Calculated properties

crystal & symmetry & system & functional & remark & result \\
\hline
cubic MnTe & Fm$\bar{3}$m & biaxially strained by +1.5% in the (111) plane, cell otherwise fixed & GGA-PBE & not the ground state; doubtful: it includes the strain energy of another functional's geometry & energy relative to the unstrained structure -12.21 meV per atom \\
rhombohedral ordered In$_{0.5}$Al$_{1.5}$O$_{3}$ & R3 & biaxially strained by -0.75% in the (10$\bar{1}$0) plane & GGA-PBE & - & lattice parameter c 13.36 angstrom; calculated density 5.027 g/cm^3; mean nearest-neighbour distance 1.904 angstrom; shortest Al nearest-neighbour distance 1.869 angstrom; first-shell Al bond distance (max.) 2.034 angstrom; out-of-plane strain ε$_{⊥}$ for the (10$\bar{1}$0) orientation 0.495 % \\
trigonal W$_{2}$MoReS$_{8}$ & P3m1 & uniaxially strained by -2.4% along [11$\bar{2}$0] & PBE+D3(BJ) & - & lattice constant a 3.135 angstrom; lattice parameter c 24.20 angstrom; calculated density 7.408 g/cm^3; mean nearest-neighbour distance 2.393 angstrom; shortest W nearest-neighbour distance 2.395 angstrom; first-shell W bond distance (max.) 2.412 angstrom \\
rhombohedral GaInO$_{3}$ & R$\bar{3}$c & - & GGA-PBE & - & E$_{form}$ -1.56 eV atom⁻¹ \\